Sr2MgIn2 in P4/mbm, Sn substituting for In, 1 in 12 by SOGGA => DOS within ~0.4 eV of EF 0.827 states/eV per atom
Ba2PN3 in Cmcm, (110) surface, 16.4 Å film by TASK => ionisation energy 1.87 eV
MnO₈Rh₂Te in P2/m, monoclinic, neutral Heᵢ center, simulation box of 24 atoms by PBEsol => DOS within ~0.4 eV of EF 0.386 states/eV per atom, spin polarization near the Fermi level 8.47 %, net spin magnetisation per cell 4.408 Bohr magnetons, maximum atom-resolved spin moment 2.128 Bohr magnetons
BCNa in P6₃/mmc, hexagonal, (112̄0) surface plane, film 4.2 angstroms in thickness by HLE17 => calculated direct gap Eg,dir 1.403 eV
WMo3Se6Te2 in Cm by HSE06 => calculated maximum gap around the Fermi energy 1.253 eV, calculated E_LUMO − E_HOMO 1.253 eV
GaHf₂N in P6₃/mmc, hexagonal, (101̄0) surface plane, film 8.3 angstroms in thickness by HSE06 => E_vac − EF 3.98 eV
Mg₂S₂Te₃Zn₃ in Cm, monoclinic by r2SCAN => unit cell dimension a 7.278 Å, cell length b 4.202 Å, unit-cell edge length c 17.46 Å
F₃Li₂Rb in Immm, orthorhombic, (100) surface plane, film 3.8 angstroms in thickness by r²SCAN+SOC => ionisation energy 7.25 eV
Fe₂O₃Pr₂Se₂ in I4/mmm, tetragonal by PBEsol => spin polarization near the Fermi level 69.38 %, maximum atom-resolved spin moment 2.804 Bohr magnetons
Bi₂Sb₂Se₃Te₃ in P2/m, monoclinic, two-dimensional structure, layer number N = 1 by r²SCAN+D3(BJ) => E_form -0.19 eV atom⁻¹
AlC₂Nb in R3̄m, rhombohedral by r2SCAN => V/N 10.5 Å^3/atom
HgNa₂Se₂ in I4/mmm, tetragonal by MACE-MPA-0 (machine-learned potential) => V/N 30.8 Å^3/atom